DFT results

When the Va_O–Ca_Zr complex in monoclinic ZrO₂ (P2₁/c, no. 14) (charge +1, spin 1/2, on the O site with 3 Zr at a mean 2.09 Å, about C1 symmetry, nucleus: O with 4 Zr at 2.15 to 2.27 Å, 2.73 Å from the atom with the most spin) is calculated with r²SCAN on HSE06 geometries (remark: this charge is never the stable one; in a test radical the isotropic part was over 25% off the all-electron value), the ¹⁷O hyperfine coupling (Axx + Ayy + Azz)/3 is -4.30 MHz and the anisotropic ¹⁷O hyperfine coupling constant b (A∥ = a + 2b) is -4.13 MHz.
When the F_O–Ca_Al complex in corundum (Al₂O₃) (charge +2, spin 1, about C1 symmetry, nucleus: O with 4 Al at 1.88 to 2.13 Å and 1 O at 2.14 Å, 7.11 Å from the atom with the most spin) is calculated with PBEsol on HSE06 geometries, the ¹⁷O hyperfine coupling (Axx + Ayy + Azz)/3 is -16.7 MHz, the anisotropic ¹⁷O hyperfine coupling constant b (A∥ = a + 2b) is -30.7 MHz, the ¹⁷O quadrupole coupling constant is -6.01 MHz and the atomic spin population (Voronoi partitioning) is 0.382 electrons.
When the point defect Nᵢ in ZnO (charge 0, spin 1/2, about Cs symmetry, nucleus: O with 1 N at 1.36 Å and 2 Zn at 1.97 Å, 1.36 Å from the atom with the most spin) is calculated with DD-PBE0 on HSE06 geometries, the ¹⁷O hyperfine coupling (Axx + Ayy + Azz)/3 is -19.1 MHz, the anisotropic ¹⁷O hyperfine coupling constant b (A∥ = a + 2b) is -34.4 MHz, the ¹⁷O quadrupole coupling constant is 11.9 MHz and the atomic spin population (Voronoi partitioning) is 0.174 electrons.
We ran DD-PBE0 on HSE06 geometries on the Si_Hf–La_Zr complex in ordered Hf₀.₅Zr₀.₅O₂ (Pc, no. 7) (polar orthorhombic phase, Hf and Zr in alternate (001) planes, charge 0, spin 1/2, about C1 symmetry, nucleus: O with 1 Si at 1.70 Å, 2 Zr at 2.27 to 2.41 Å and 1 Hf at 2.71 Å, 2.59 Å from the atom with the most spin) (remark: a lower, rearranged state exists) and found that its ¹⁷O hyperfine coupling (Axx + Ayy + Azz)/3 is -3.82 MHz, its anisotropic ¹⁷O hyperfine coupling constant b (A∥ = a + 2b) is -3.73 MHz, its ¹⁷O quadrupole coupling constant is -4.05 MHz and its atomic spin population (Voronoi partitioning) is 0.019 electrons.